Relaxed structures from a DFT study of ZrCl4 adsorbed on GaN(0001), with three F for every four top Ga atoms

They can include metastable forms and reference structures, such as a clean host or a free molecule. Learned potentials proposed many of the starting structures, and made any amorphous part.

A slab (Cl4F9Ga48H9N48Zr), relaxed in r2SCAN+rVV10 with the first 57 atoms held:
119
Lattice="11.0056 0 0 -5.5028 9.5311 0 0 0 32" pbc="T T F"
H 1.827 0.012 5
H -0.903 1.589 5
H 1.827 3.165 5
H 7.33 3.189 5
H 4.599 4.766 5
H 7.33 6.342 5
H 1.827 6.366 5
H -0.903 7.943 5
H 1.827 9.519 5
N 7.339 0.003 6.02
N 4.586 1.589 5.953
N 10.085 1.589 6.02
N 1.836 3.18 6.02
N 7.339 3.174 6.02
N -0.917 4.766 5.953
N 4.582 4.766 6.02
N -3.667 6.357 6.02
N 1.836 6.351 6.02
N -0.921 7.943 6.02
N 4.586 7.943 5.953
N -3.667 9.528 6.02
Ga 3.708 0.068 6.603
Ga 0.917 1.589 6.64
Ga 6.341 1.589 6.603
Ga 3.708 3.109 6.603
Ga -1.795 3.245 6.603
Ga 0.839 4.766 6.603
Ga 6.42 4.766 6.64
Ga -1.795 6.286 6.603
Ga 3.708 6.422 6.603
Ga 0.917 7.943 6.64
Ga 6.341 7.943 6.603
Ga 3.708 9.463 6.603
N 3.668 0 8.559
N 9.171 0 8.559
N 0.917 1.589 8.559
N 6.42 1.589 8.559
N -1.834 3.177 8.559
N 3.668 3.177 8.559
N 0.917 4.766 8.559
N 6.42 4.766 8.559
N -1.834 6.354 8.559
N 3.668 6.354 8.559
N -4.586 7.943 8.559
N 0.917 7.943 8.559
Ga 1.834 0 9.197
Ga 7.337 0 9.197
Ga -0.917 1.589 9.197
Ga 4.586 1.589 9.197
Ga 1.834 3.177 9.197
Ga 7.337 3.177 9.197
Ga -0.917 4.766 9.197
Ga 4.586 4.766 9.197
Ga -3.668 6.354 9.197
Ga 1.834 6.354 9.197
Ga -0.917 7.943 9.197
Ga 4.586 7.943 9.197
N 4.599 1.578 11.139
N 1.823 3.143 11.117
N 7.322 3.177 11.112
N -0.922 4.771 11.09
N 4.562 4.774 11.133
N -3.666 6.361 11.136
N 1.849 6.368 11.139
N -0.892 7.95 11.142
N 7.361 0.008 11.161
N -0.917 1.592 11.161
N 4.584 7.939 11.206
N -3.692 9.528 11.165
Ga 3.655 3.169 11.744
Ga 0.911 4.756 11.7
Ga 6.405 4.758 11.748
Ga -1.815 6.343 11.747
Ga 0.901 1.59 11.849
Ga 6.441 1.598 11.802
Ga -1.851 3.208 11.761
Ga 6.425 7.926 11.841
Ga 0.951 7.953 11.805
Ga -1.847 9.527 11.758
Ga 9.185 0.019 11.865
Ga 3.661 6.342 11.863
N -1.897 3.304 13.641
N 0.9 4.727 13.566
N 6.367 4.774 13.638
N 3.63 3.124 13.663
N -1.779 6.352 13.675
N -1.847 9.514 13.708
N 0.891 1.583 13.849
N 6.432 1.616 13.766
N 0.979 7.963 13.776
N 9.199 0.052 13.867
N 3.637 6.309 13.878
N -4.546 7.889 13.858
Ga 4.587 1.595 14.206
Ga -0.88 7.915 14.229
Ga -3.591 6.221 14.277
Ga 7.35 0.062 14.444
Ga 1.804 3.249 14.356
Ga 4.567 4.646 14.405
Ga -0.85 4.768 14.409
Ga 1.738 6.229 14.396
Ga 4.581 7.928 14.447
Ga -3.662 9.525 14.399
Ga -1.026 1.806 14.454
Ga 7.326 3.266 14.491
F 8.315 2.037 15.716
F -0.218 3.252 15.652
F 2.529 4.373 15.703
F 8.045 5.045 15.677
F 0.278 6.037 15.667
F 5.49 3.734 15.77
F -1.362 8.032 16.038
F 4.491 1.332 16.055
F 4.564 7.93 16.217
Cl 1.881 0.146 16.737
Cl 1.354 9.185 16.777
Zr -1.099 9.434 17.58
Cl 4.363 1.652 19.11
Cl -1.19 7.656 19.076

A slab (Cl4F9Ga48H9N48Zr), relaxed in r2SCAN+rVV10 with the first 57 atoms held:
119
Lattice="11.0056 0 0 -5.5028 9.5311 0 0 0 32" pbc="T T F"
H 1.827 0.012 5
H -0.903 1.589 5
H 1.827 3.165 5
H 7.33 3.189 5
H 4.599 4.766 5
H 7.33 6.342 5
H 1.827 6.366 5
H -0.903 7.943 5
H 1.827 9.519 5
N 7.339 0.003 6.02
N 4.586 1.589 5.953
N 10.085 1.589 6.02
N 1.836 3.18 6.02
N 7.339 3.174 6.02
N -0.917 4.766 5.953
N 4.582 4.766 6.02
N -3.667 6.357 6.02
N 1.836 6.351 6.02
N -0.921 7.943 6.02
N 4.586 7.943 5.953
N -3.667 9.528 6.02
Ga 3.708 0.068 6.603
Ga 0.917 1.589 6.64
Ga 6.341 1.589 6.603
Ga 3.708 3.109 6.603
Ga -1.795 3.245 6.603
Ga 0.839 4.766 6.603
Ga 6.42 4.766 6.64
Ga -1.795 6.286 6.603
Ga 3.708 6.422 6.603
Ga 0.917 7.943 6.64
Ga 6.341 7.943 6.603
Ga 3.708 9.463 6.603
N 3.668 0 8.559
N 9.171 0 8.559
N 0.917 1.589 8.559
N 6.42 1.589 8.559
N -1.834 3.177 8.559
N 3.668 3.177 8.559
N 0.917 4.766 8.559
N 6.42 4.766 8.559
N -1.834 6.354 8.559
N 3.668 6.354 8.559
N -4.586 7.943 8.559
N 0.917 7.943 8.559
Ga 1.834 0 9.197
Ga 7.337 0 9.197
Ga -0.917 1.589 9.197
Ga 4.586 1.589 9.197
Ga 1.834 3.177 9.197
Ga 7.337 3.177 9.197
Ga -0.917 4.766 9.197
Ga 4.586 4.766 9.197
Ga -3.668 6.354 9.197
Ga 1.834 6.354 9.197
Ga -0.917 7.943 9.197
Ga 4.586 7.943 9.197
N 4.563 1.573 11.108
N 10.073 1.576 11.149
N 1.814 3.179 11.138
N 7.355 3.195 11.106
N -0.918 4.781 11.132
N 4.598 4.757 11.144
N -3.666 9.523 11.145
N 1.829 9.514 11.122
N -3.666 6.366 11.15
N 1.851 6.372 11.162
N -0.907 7.948 11.163
N 4.586 7.934 11.172
Ga 6.414 1.597 11.675
Ga 3.668 3.157 11.741
Ga 3.668 0 11.825
Ga 0.907 1.568 11.764
Ga -1.826 3.194 11.769
Ga 0.908 4.794 11.769
Ga 6.444 4.764 11.782
Ga 3.688 6.334 11.835
Ga -1.831 6.363 11.818
Ga -4.584 7.946 11.83
Ga 3.638 9.512 11.812
Ga 0.92 7.953 11.851
N 6.393 1.649 13.534
N 0.879 1.574 13.711
N 3.631 3.124 13.672
N -1.814 3.215 13.719
N 6.48 4.747 13.72
N 0.909 4.801 13.716
N 3.656 0.031 13.785
N 3.732 6.274 13.819
N -1.814 6.36 13.761
N -4.576 7.963 13.8
N 0.947 7.975 13.818
N 3.595 9.51 13.777
Ga 1.809 3.186 14.166
Ga 10.017 1.576 14.27
Ga 7.336 3.11 14.322
Ga 4.664 4.62 14.32
Ga 1.832 0.029 14.404
Ga 7.225 0.16 14.417
Ga 4.68 1.605 14.385
Ga -0.902 4.786 14.38
Ga -3.644 6.354 14.409
Ga 1.868 6.365 14.416
Ga 4.577 7.93 14.432
Ga -0.898 7.983 14.473
F 5.234 3.284 15.643
F 5.643 0.426 15.659
F 7.862 1.839 15.651
F 1.837 3.212 16.023
F -0.581 1.542 16.079
F 7.151 6.042 16.129
F 1.877 6.21 16.166
F -1.248 7.649 16.164
F 4.513 8.097 16.179
Cl 1.97 0.305 16.705
Cl -0.82 4.476 16.689
Zr 0.6 2.424 17.562
Cl 2.248 3.148 19.027
Cl -0.941 1.697 19.129

A slab (Cl4F9Ga48H9N48Zr), relaxed in r2SCAN+rVV10 with the first 57 atoms held:
119
Lattice="11.0056 0 0 -5.5028 9.5311 0 0 0 32" pbc="T T F"
H 1.827 0.012 5
H -0.903 1.589 5
H 1.827 3.165 5
H 7.33 3.189 5
H 4.599 4.766 5
H 7.33 6.342 5
H 1.827 6.366 5
H -0.903 7.943 5
H 1.827 9.519 5
N 7.339 0.003 6.02
N 4.586 1.589 5.953
N 10.085 1.589 6.02
N 1.836 3.18 6.02
N 7.339 3.174 6.02
N -0.917 4.766 5.953
N 4.582 4.766 6.02
N -3.667 6.357 6.02
N 1.836 6.351 6.02
N -0.921 7.943 6.02
N 4.586 7.943 5.953
N -3.667 9.528 6.02
Ga 3.708 0.068 6.603
Ga 0.917 1.589 6.64
Ga 6.341 1.589 6.603
Ga 3.708 3.109 6.603
Ga -1.795 3.245 6.603
Ga 0.839 4.766 6.603
Ga 6.42 4.766 6.64
Ga -1.795 6.286 6.603
Ga 3.708 6.422 6.603
Ga 0.917 7.943 6.64
Ga 6.341 7.943 6.603
Ga 3.708 9.463 6.603
N 3.668 0 8.559
N 9.171 0 8.559
N 0.917 1.589 8.559
N 6.42 1.589 8.559
N -1.834 3.177 8.559
N 3.668 3.177 8.559
N 0.917 4.766 8.559
N 6.42 4.766 8.559
N -1.834 6.354 8.559
N 3.668 6.354 8.559
N -4.586 7.943 8.559
N 0.917 7.943 8.559
Ga 1.834 0 9.197
Ga 7.337 0 9.197
Ga -0.917 1.589 9.197
Ga 4.586 1.589 9.197
Ga 1.834 3.177 9.197
Ga 7.337 3.177 9.197
Ga -0.917 4.766 9.197
Ga 4.586 4.766 9.197
Ga -3.668 6.354 9.197
Ga 1.834 6.354 9.197
Ga -0.917 7.943 9.197
Ga 4.586 7.943 9.197
N 4.609 1.601 11.106
N 1.813 3.153 11.108
N -0.942 4.749 11.108
N 4.587 4.788 11.132
N 7.317 6.364 11.133
N -0.885 7.95 11.113
N -0.911 1.593 11.166
N 7.336 3.18 11.166
N 1.832 6.352 11.153
N 4.594 7.932 11.182
N -3.665 9.529 11.153
N 1.833 9.527 11.178
Ga 3.7 0.016 11.734
Ga 3.659 3.18 11.691
Ga 0.888 4.744 11.728
Ga -1.833 6.363 11.693
Ga 0.925 1.578 11.83
Ga 6.409 1.598 11.826
Ga -1.835 3.183 11.834
Ga 6.414 4.776 11.804
Ga 3.655 6.345 11.847
Ga 0.921 7.926 11.834
Ga 3.683 9.529 11.809
Ga -4.57 7.949 11.851
N 3.794 0.045 13.628
N 3.623 3.186 13.568
N 0.816 4.676 13.618
N -1.819 6.397 13.57
N 0.947 1.564 13.813
N 6.393 1.609 13.809
N -1.839 3.199 13.816
N 6.396 4.807 13.754
N 3.617 6.318 13.841
N 0.923 7.901 13.843
N 3.689 9.529 13.768
N -4.528 7.965 13.853
Ga 1.868 3.212 14.299
Ga -0.974 7.933 14.309
Ga 1.837 9.53 14.305
Ga 2.045 0.021 14.428
Ga -0.901 1.594 14.402
Ga 4.509 1.705 14.385
Ga 7.308 3.233 14.435
Ga 4.541 4.675 14.354
Ga -0.978 4.881 14.368
Ga 1.715 6.165 14.434
Ga -3.564 6.342 14.362
Ga 4.598 7.918 14.424
F 2.961 1.429 15.646
F 5.059 3.411 15.684
F 2.396 4.537 15.652
F -2.732 5.223 15.68
F 0.021 6.045 15.654
F -2.365 8.117 15.661
F 2.03 9.504 16.148
F 7.57 2.65 16.188
F 4.657 7.739 16.18
Cl -0.697 1.56 16.628
Zr 7.729 1.325 17.849
Cl 5.396 1.106 18.017
Cl 3.097 9.079 19.076
Cl 8.243 3.136 19.223

A slab (F9Ga48H9N48), relaxed in r2SCAN+rVV10 with the first 57 atoms held:
114
Lattice="11.0056 0 0 -5.5028 9.5311 0 0 0 28" pbc="T T F"
H 1.827 0.012 5
H -0.903 1.589 5
H 1.827 3.165 5
H 7.33 3.189 5
H 4.599 4.766 5
H 7.33 6.342 5
H 1.827 6.366 5
H -0.903 7.943 5
H 1.827 9.519 5
N 7.339 0.003 6.02
N 4.586 1.589 5.953
N 10.085 1.589 6.02
N 1.836 3.18 6.02
N 7.339 3.174 6.02
N -0.917 4.766 5.953
N 4.582 4.766 6.02
N -3.667 6.357 6.02
N 1.836 6.351 6.02
N -0.921 7.943 6.02
N 4.586 7.943 5.953
N -3.667 9.528 6.02
Ga 3.708 0.068 6.603
Ga 0.917 1.589 6.64
Ga 6.341 1.589 6.603
Ga 3.708 3.109 6.603
Ga -1.795 3.245 6.603
Ga 0.839 4.766 6.603
Ga 6.42 4.766 6.64
Ga -1.795 6.286 6.603
Ga 3.708 6.422 6.603
Ga 0.917 7.943 6.64
Ga 6.341 7.943 6.603
Ga 3.708 9.463 6.603
N 3.668 0 8.559
N 9.171 0 8.559
N 0.917 1.589 8.559
N 6.42 1.589 8.559
N -1.834 3.177 8.559
N 3.668 3.177 8.559
N 0.917 4.766 8.559
N 6.42 4.766 8.559
N -1.834 6.354 8.559
N 3.668 6.354 8.559
N -4.586 7.943 8.559
N 0.917 7.943 8.559
Ga 1.834 0 9.197
Ga 7.337 0 9.197
Ga -0.917 1.589 9.197
Ga 4.586 1.589 9.197
Ga 1.834 3.177 9.197
Ga 7.337 3.177 9.197
Ga -0.917 4.766 9.197
Ga 4.586 4.766 9.197
Ga -3.668 6.354 9.197
Ga 1.834 6.354 9.197
Ga -0.917 7.943 9.197
Ga 4.586 7.943 9.197
N 4.568 1.61 11.111
N 10.06 1.565 11.121
N 1.816 3.172 11.14
N 7.327 3.206 11.109
N -0.895 4.755 11.121
N -3.659 6.365 11.141
N -0.879 7.958 11.12
N -3.671 9.509 11.12
N 4.592 4.759 11.173
N 1.838 6.353 11.194
N 4.586 7.937 11.196
N 1.833 9.53 11.156
Ga 3.678 0.011 11.728
Ga 0.892 1.561 11.723
Ga 6.404 1.617 11.731
Ga 9.159 3.175 11.727
Ga -1.798 6.362 11.716
Ga 3.641 3.166 11.806
Ga 0.914 4.752 11.837
Ga 6.443 4.784 11.813
Ga -4.572 7.938 11.838
Ga 3.679 6.338 11.859
Ga 0.928 7.955 11.856
Ga 3.653 9.528 11.851
N 3.69 0.034 13.63
N 0.834 1.481 13.615
N 6.357 1.697 13.616
N 9.133 3.175 13.629
N -1.701 6.374 13.61
N 3.574 3.145 13.769
N 0.895 4.709 13.834
N 6.495 4.83 13.777
N -4.524 7.934 13.834
N 9.126 0.006 13.853
N 3.703 6.295 13.86
N 0.935 7.983 13.856
Ga 1.913 0.044 14.314
Ga -0.957 1.657 14.339
Ga -0.994 4.721 14.312
Ga -0.956 8.011 14.338
Ga 7.229 0.186 14.426
Ga 4.587 1.581 14.39
Ga 1.708 3.001 14.383
Ga 7.346 3.17 14.388
Ga 4.652 4.646 14.353
Ga 1.83 6.331 14.438
Ga -3.451 6.376 14.384
Ga 4.608 7.936 14.435
F 2.461 1.414 15.644
F -2.447 4.936 15.645
F 5.483 0.355 15.664
F 7.96 1.786 15.664
F -0.075 2.776 15.667
F 5.293 3.519 15.745
F -2.367 7.806 15.666
F 1.683 6.243 16.196
F 4.756 8.026 16.194
